First-principles data

- bare monoclinic HfO2(-111), surface Hf atom (bonded to 6 O, and to N of the adsorbate; 1.1 Å below the adsorbate-free surface's top heavy atom) beside intact adsorbed HNMe2, coverage 0.76 per nm²: r2SCAN on r2SCAN+rVV10 geometries atoms-in-molecules (AIM) charge on Hf in the ground state 2.64 e, Bader charge on Hf in the core-hole state, including the charge of the hole 2.76 e